Calculated properties

chalcopyrite cadmium silicon arsenide was studied in a calculation of effective masses (r2SCAN on HSE06's structure, without spin-orbit coupling), where its absolute VBM offset between spin channels equals 0.00 eV.
Within a calculation of effective masses (r2SCAN on HSE06's structure, without spin-orbit coupling), Al4SiC4 in P63mc is found to have an absolute VBM offset between spin channels of 0.00 eV.
K2Nb3F9 in C2/m was studied in r2SCAN+rVV10, where its absolute VBM offset between spin channels equals 0.00 eV and its vertical energy spacing from the valence band edge to the next band below equals 0.95 eV.